Formula; Space group; System; Theory; Remark; ΔE_sub [eV]
pseudocubic cadmium indium selenide; -; Au at the Cd position, 1 of 4 replaced; PBEsol; -; 1.98
tetragonal As1 Cd2 P1 Sr1; P4mm, No. 99; Ga at the Cd position, 1 of 12 replaced; PBE; doubtful: it includes the strain energy of another functional's geometry; 0.49
face-centered cubic platinum; -; Zn at a substitutional site, 1 of 27 replaced; PET-OMat-S (machine-learned potential); -; -1.46
TaWTe4; P-6m2; Sb substituting for W, 1 in 4; SevenNet-0 (machine-learned potential); doubtful: it includes the strain energy of another functional's geometry; 1.14
hexagonal Ga1 In1 O3; P63/mmc, No. 194; Sn at the Ga position, 1 of 6 replaced; LDA; doubtful: it includes the strain energy of another functional's geometry; 1.89
Hf3ZrS7Se; P1; Y substituting for Hf (site 2 of 3), 1 in 6; LDA; doubtful: it includes the strain energy of another functional's geometry; 0.36
tetragonal N2 Sn1 Sr1; P4/nmm, No. 129; Nb at the Sn position, 1 of 8 replaced; PBEsol; doubtful: it includes the strain energy of another functional's geometry; -3.12
rhombohedral C5 Hf8; R-3m, No. 166; N at the C position (site 3 of 3), 1 of 10 replaced; r²SCAN; -; -1.91
orthorhombic BiSeI (bismuth selenoiodide); Pnma, No. 62; Sb at the Bi position, 1 of 8 replaced; MACE-MPA-0 (machine-learned potential); -; 0.31
hexagonal ordered Ge1.5Si1.5N4; P-6, No. 174; C at the N position (next to 3 Ge), 1 of 16 replaced; PBE; doubtful: it includes the strain energy of another functional's geometry; 2.39
rhombohedral Ca1 Ir3 O8 Sr1; R3m, No. 160; F at the O position (site 3 of 4), 1 of 16 replaced; SevenNet-l3i5 (machine-learned potential); -; -0.76
orthorhombic ordered In0.25Ga0.75As; Amm2, No. 38; Hg at the In position, 1 of 4 replaced; r²SCAN; -; 1.52
4H-silicon carbide; -; Al at the Si position (site 2 of 2), 1 of 16 replaced; PET-MAD-S 1.6 (machine-learned potential); -; 1.18
TaWS2Se2; P3m1; Sb substituting for S (next to 3 Ta), 1 in 8; PET-OMat-S (machine-learned potential); doubtful: it includes the strain energy of another functional's geometry; 2.67
InGa2N3; P63mc; Al substituting for Ga (site 2 of 2), 1 in 12; SevenNet-l3i5+D3(BJ) (machine-learned potential); -; -1.71
trigonal ordered MoS0.5SeTe0.5; P3m1, No. 156; Sb at the Te position (site 2 of 2), 1 of 6 replaced; PBE+D3(BJ); -; 0.83
orthorhombic Al2 Ta1 Ti1; Cmmm, No. 65; Mo at the Ta position, 1 of 9 replaced; PET-MAD-S 1.6 (machine-learned potential); -; 0.17
PbLa2TiO6; R-3; Sb substituting for Ti, 1 in 4; PBE; doubtful; 6.18
Au4Al; R-3m; Ga substituting for Al, 1 in 7; PET-MAD-S 1.6 (machine-learned potential); -; 0.56
cubic Ni16 Si7 V6; Fm-3m, No. 225; Zn at the Si position (site 2 of 2), 1 of 7 replaced; MACE-MPA-0 (machine-learned potential); -; 2.34
rhombohedral C2 Si1 W1; R3m, No. 160; Ga at the Si position, 1 of 7 replaced; MACE-MPA-0 (machine-learned potential); -; 1.32
rutile-type ruthenium dioxide; -; F at the O position, 1 of 16 replaced; r²SCAN; -; -0.73
triclinic Nb1 S3 Se1 W1; P1, No. 1; Te at the Se position (next to 2 Nb and 1 W), 1 of 4 replaced; PET-MAD-S 1.6 (machine-learned potential); doubtful: it includes the strain energy of another functional's geometry; 0.91
tetragonal ordered Sn0.25Si0.75; P-4m2, No. 115; Sb at the Sn position, 1 of 8 replaced; LDA; doubtful: it includes the strain energy of another functional's geometry; 0.55